{"formula": "monoclinic Ba5N2S2", "sg": "C2/m, no. 12", "xc": "SevenNet-0+D3(BJ) (machine-learned potential)", "arithmetic mean of the Voigt and Reuss shear moduli [GPa]": 13.87, "Hill Young's modulus E_H [GPa]": 36.94, "maximum zone-centre phonon frequency ω_max of the modelled cell [cm⁻¹]": 293.6, "Poisson's ratio (Hill)": 0.332, "v_L (polycrystal) [km s⁻¹]": 3.415, "shear sound speed (polycrystalline) [km s⁻¹]": 1.712}
{"formula": "tetragonal AlLaSn", "sg": "I4/mmm, no. 139", "xc": "r2SCAN", "remark": "doubtful", "intrinsic resistivity at 300 K [micro-ohm cm]": 63.5}
{"formula": "tetragonal BeAg2I4", "sg": "I-42m, no. 121", "xc": "r2SCAN", "atomic volume [Å3/atom]": 35.4}
{"formula": "cubic SrAu5", "sg": "F-43m, no. 216", "xc": "HSE06", "theoretical energy band gap [eV]": 0.00}
{"formula": "tetragonal Y6InAgZn4", "sg": "I4/mmm, no. 139", "xc": "PET-MAD-S 1.6 (machine-learned potential)", "B_0 [GPa]": 63}
{"formula": "rhombohedral Ga5P3Sb2", "sg": "R3m, no. 160", "case": "+1.6% axial strain along [11-20] at fixed cross-section", "xc": "HSE06", "theoretical energy band gap [eV]": 0.30}
{"formula": "ecandrewsite (zinc metatitanate)", "xc": "HSE06+BSE", "binding energy E_bind of the lowest momentum-direct exciton [eV]": 0.425, "lowest bright exciton energy [eV]": 4.371, "index of refraction n at a wavelength of 589 nm accounting for electron-hole attraction": 2.418}
{"formula": "monoclinic Sr4GeSI2", "sg": "P2/m, no. 10", "xc": "PBE0", "theoretical lowest direct band-gap energy E_dir [eV]": 1.298}
{"formula": "tetragonal LaYV2O8", "sg": "I-4m2, no. 119", "xc": "WC", "remark": "doubtful: it includes the strain energy of another functional's geometry", "enthalpy of formation [eV/atom]": -3.04}
{"formula": "monoclinic La3FeNiAu2", "sg": "Cm, no. 8", "xc": "PBEsol", "remark": "not the ground state", "magnetic moment [μ_B/atom]": 0.24}
{"formula": "rhombohedral SnHfO3", "sg": "R3m, no. 160", "xc": "PBEsol", "B_0 [GPa]": 131}
{"formula": "Al3As2Sb", "sg": "Pmn21", "xc": "HLE17", "conduction-band effective mass [m₀]": 0.12}
{"formula": "tetragonal potassium niobate", "case": "uniaxial [001] strain of -1.5%", "xc": "HSE06", "remark": "doubtful: two programs disagree under PBEsol", "smallest first-neighbour distance of oxygen [Å]": 1.827}
{"formula": "Sr2Sb2O7", "sg": "Imma", "xc": "MACE-MPA-0 (machine-learned potential)", "enthalpy of formation [eV/atom]": -2.30}
{"formula": "triclinic K2Sn2Se5S", "sg": "P1, no. 1", "xc": "r2SCAN", "atomic volume [Å3/atom]": 31.5}
{"formula": "rhombohedral CaCuF6", "sg": "R-3, no. 148", "case": "+0.8% (0001) biaxial strain", "xc": "PBEsol", "remark": "without LO-TO splitting", "ω_max(Γ) [cm⁻¹]": 551}